Computed values

compound, system, method, shortest bond from adsorbate C to surface Cu [angstrom]
CH2 adsorbed on bare Cu(111), "coverage 1.14 per nm², intact", rev-vdW-DF2, 1.98